| compound | system | functional | kinetic energy of the MoBr along the normal (at 16.59 fs) [eV] | kinetic energy of the MoBr along the normal (at 34.85 fs) [eV] | kinetic energy of the MoBr along the normal (at 54.97 fs) [eV] | kinetic energy of the MoBr along the normal (at 77.32 fs) [eV] | kinetic energy of the MoBr along the normal (at 101.84 fs) [eV] | kinetic energy of the MoBr along the normal (at 132.19 fs) [eV] |
|---|---|---|---|---|---|---|---|---|
| pristine Mo(110) after an uptake of 1.2 Br atoms nm⁻² | recoil ejection of MoBr from the surface, kick along the outward normal to the group MoBr as a whole with ligands that it shared with its neighbours, which has 10 Mo-Mo and 2 Br-Mo bonds to the surface and whose Mo lies 2.09 Å below the highest atom, 0.84 nm² cell at 0 K, one trajectory after a recoil of 9.467 eV | r2SCAN molecular dynamics | 8.42 | 6.80 | 5.19 | 3.99 | 2.91 | 1.88 |